Calculated properties

Ti4Mo3Cu (Pmmm) was studied in r2SCAN, where its ħω_p equals 4.90 eV, its Fermi-surface rms average of v_F equals 3.84 ×10⁵ m/s, its product of resistivity and mean free path equals 8.46 ×10⁻¹⁶ Ω m², its minimum plasma frequency equals 3.54 eV, its highest plasma frequency ω_p in any direction equals 6.15 eV and its product of bulk resistivity and mean free path (ρ_0λ) along the optimal axis equals 5.53 ×10⁻¹⁶ Ω m².

Within r2SCAN, La2Ni2Al (Cmmm) is found to have a volume-normalised absorption cross-section of a small spherical particle in water over 400–700 nm of 16 μm²/μm³ and a volume-normalised absorption cross-section of a small spherical particle in water over 700–1350 nm of 5.0 μm²/μm³.

Ba4Tb2Cd3S10 (Cmc21) was studied in r2SCAN+rVV10, where its b-axis hole mass m_h,b equals 0.66 m₀, its a-axis hole effective mass equals 2.1 m₀ and its m_h* along c equals 24 m₀.

C13H13ClN2OS (P-1) was studied in r2SCAN+rVV10, where its splitting of the top two valence bands equals 0.00 eV.

Within r2SCAN, YbRhIn4 (Pmma) is found to have a ħω_p of 3.21 eV, a Fermi-surface rms average of v_F of 4.89 ×10⁵ m/s, a product of resistivity and mean free path of 25.2 ×10⁻¹⁶ Ω m², a minimum plasma frequency of 2.97 eV, a highest plasma frequency ω_p in any direction of 3.63 eV and a product of bulk resistivity and mean free path (ρ_0λ) along the optimal axis of 20.6 ×10⁻¹⁶ Ω m².

C14H24N6Rb2 (P-1) was studied in r2SCAN+rVV10 shifted to the HSE06 gap, where its static index of refraction (electronic only) equals 1.94, its electronic contribution to the dielectric constant equals 3.77, its 589 nm refractive index equals 1.96, its birefringence Δn at long wavelengths equals 0.673, its optical anisotropy Δn (589 nm) equals 0.728 and its absorption threshold for vertical transitions at α = 1 μm⁻¹ equals 1.37 eV.

BaPtGa4 (Pmma) was studied in r2SCAN, where its density of states at the Fermi level equals 0.27 per eV per atom.

Na6CrCl8 (I4/mmm) was studied in r2SCAN+U, where its calculated smallest direct gap equals 1.52 eV.

Within r2SCAN, La3Cu2Zn2As4 (P-3m1) is found to have an imaginary dielectric function ε_2 (interband only) at 3 eV of 12 and an imaginary dielectric function ε_2 (interband only) at 5 eV of 11.

Within r2SCAN, Ca3Cu2Al9 (Immm) is found to have a Ca 3d partial density of states at the Fermi level per eV per Ca atom of 0.40, a Cu 3d partial density of states at the Fermi level per eV per Cu atom of 0.066 and an Al 3p partial density of states at the Fermi level per eV per Al atom of 0.25.

TaW2MoB4 (Pmm2) was studied in r2SCAN, where its imaginary dielectric function ε_2 (interband only) at 0.5 eV equals 71, its imaginary dielectric function ε_2 (interband only) at 0.75 eV equals 59, its imaginary dielectric function ε_2 (interband only) at 1 eV equals 45, its imaginary dielectric function ε_2 (interband only) at 1.25 eV equals 34, its imaginary dielectric function ε_2 (interband only) at 1.5 eV equals 28 and its imaginary dielectric function ε_2 (interband only) at 2 eV equals 17.

Within r2SCAN, MgTiMoO6 (P42nm) is found to have a m_e* (∥ ab) of 2.5 m₀ and an effective mass of electrons along the crystallographic c axis of 1.2 m₀.

Within HSE06, C17H16O4S2 (C2/c) is found to have a calculated smallest direct gap of 3.66 eV and a calculated E_g (with SOC) of 3.62 eV.

Within r2SCAN+U, Fe9Ga7O24 (P1) is found to have a dE_g/dP of -3.4 meV/GPa, a calculated change in band gap per unit volumetric strain of 0.65 eV, a calculated hydrostatic deformation potential of the lowest direct gap (dE/d ln V) of 0.64 eV, a d ln μ/d ln V of the magnetic moment μ of 0.08 and a bulk modulus B of 191 GPa.

Rb2LaNpO6 (Fm-3m) was studied in r2SCAN+SOC, where its E_g (r2SCAN+SOC) equals 0.95 eV.

Within r2SCAN+rVV10, Ba3Sb2O (Pbam) is found to have a ⟨V_Bader⟩(Ba) of 29.0 Å³, a ⟨V_Bader⟩(Sb) of 47.2 Å³ and a ⟨V_Bader⟩(O) of 19.4 Å³.

Within r2SCAN, SnSi23 (Pm-3n) is found to have an occupation n_5s per Sn atom of 1.8, a Sn 5s-band center vs. E_F (occupied states) of -6.24 eV, an occupation n_5p per Sn atom of 1.9, a Sn 5p-band center vs. E_F (occupied states) of -3.66 eV, an occupation n_3p per Si atom of 2.8 and a Si 3p-band center vs. E_F (occupied states) of -3.94 eV.

HgRu2O6 (P-31m) was studied in r2SCAN shifted to the HSE06 gap, where its static index of refraction (electronic only) equals 3.12, its electronic contribution to the dielectric constant equals 9.73, its 589 nm refractive index equals 4.16, its birefringence Δn at long wavelengths equals 0.528, its optical anisotropy Δn (589 nm) equals 1.132 and its absorption threshold for vertical transitions at α = 1 μm⁻¹ equals 1.68 eV.

HfPd6Au2 (C2/m) was studied in r2SCAN, where its occupation n_5d per Hf atom equals 2.7, its Hf 5d-band center vs. E_F (occupied states) equals -3.50 eV, its occupation n_4d per Pd atom equals 9.3, its Pd 4d-band center vs. E_F (occupied states) equals -2.65 eV, its occupation n_5d per Au atom equals 9.6 and its Au 5d-band center vs. E_F (occupied states) equals -4.72 eV.

BaAl2Si2 (Cmcm) was studied in r2SCAN, where its ⟨V_Bader⟩(Ba) equals 27.3 Å³, its ⟨V_Bader⟩(Al) equals 15.4 Å³ and its ⟨V_Bader⟩(Si) equals 30.8 Å³.

Co2MnGa (P4/mmm) was studied in r2SCAN, where its ħω_p equals 3.68 eV, its Fermi-surface rms average of v_F equals 3.01 ×10⁵ m/s, its product of resistivity and mean free path equals 12.3 ×10⁻¹⁶ Ω m², its minimum plasma frequency equals 3.49 eV, its highest plasma frequency ω_p in any direction equals 4.02 eV and its product of bulk resistivity and mean free path (ρ_0λ) along the optimal axis equals 10.2 ×10⁻¹⁶ Ω m².

Within r2SCAN+rVV10, CsRbBr2 (P4/mmm) is found to have an E_f of -2.0 eV atom⁻¹.

Li3Cr2TiO6 (P-1) was studied in r2SCAN+U, where its principal component of the electric field gradient at the chromium site equals 0.29 ×10²¹ V/m², its η_Q(Cr) equals 0.61, its magnitude of the Cr quadrupole coupling constant equals 1.07 MHz, its highest pure quadrupole resonance frequency of chromium equals 0.566 MHz, its principal component of the electric field gradient at the titanium site equals 5.68 ×10²¹ V/m² and its η_Q(Ti) equals 0.35.

Within r2SCAN+rVV10, C6H7ClN2O3 (P21/c) is found to have a CBM effective mass of 13.00 m₀.

Ni9Sn2Te (P4/mmm) was studied in r2SCAN, where its bulk resistivity times mean free path along the axis where the product is largest equals 39.5 ×10⁻¹⁶ Ω m².

Within r2SCAN+U, LiPuBr3 (P21/m) is found to have a saturation magnetization of 0.43 T.

Ca2MgPt2 (Immm) was studied in r2SCAN, where its 450 nm reflectance equals 39 %, its 550 nm reflectance equals 45 %, its 633 nm reflectance equals 54 % and its 650 nm reflectance equals 55 %.

Ag4InP10 (R3m) was studied in r2SCAN, where its ε_1 at 633 nm equals 12 and its imaginary part of the dielectric function at 633 nm equals 5.7.

Within r2SCAN+rVV10, Y6RuTe5 (C2/m) is found to have an avg. Bader charge (Y) of 1.66 e, an avg. Bader charge (Ru) of -2.85 e and an avg. Bader charge (Te) of -1.42 e.

Au3SnP7 (P21/m) was studied in HSE06, where its calculated smallest direct gap equals 0.77 eV, its calculated E_g (with SOC) equals 0.47 eV and its calculated smallest same-k valence-to-conduction gap with SOC equals 0.78 eV.

Ba2Zn4Ga3Al (P-4m2) was studied in r2SCAN, where its bulk resistivity times mean free path along the axis where the product is largest equals 20.9 ×10⁻¹⁶ Ω m².

ZrSnTe (P4/nmm) was studied in r2SCAN, where its volume-normalised absorption cross-section of a small spherical particle in water over 400–700 nm equals 9.3 μm²/μm³ and its volume-normalised absorption cross-section of a small spherical particle in water over 700–1350 nm equals 3.2 μm²/μm³.